DFT results

formula  system  method  remark  energy of the initial state relative to the neutral dangling bond alone, H2 in the gas and a hole at the valence edge of 4H-SiC [eV]
unsaturated bond on a Si atom bonded to three C atoms, close to the interface of SiO2 on 4H-SiC(11-20)  0.8 Å into the 4H-SiC from interface 2, total charge +1, reaction: Si-H + H in a bond of the channel → bare Si + H2  r²SCAN  one path at one site in one model; an end point may not be fully relaxed; the path dips below its start; the same calculation in HSE06 missed its lab check  -0.36
a C dangling bond (backed by three Si) near the interface of Al2O3 on 4H-SiC(0001)  0.9 Å into the 4H-SiC from interface 2, the C face, (000-1), of 4H-SiC against Al2O3, total charge +1, reaction: among the atoms of C-H + H in a bond of the channel, a step that breaks C-Si, C-H and Al-H and forms C-H and C-Al  HSE06  one path at one site in one model; the reactants have a lower arrangement; this method missed its lab check  -2.65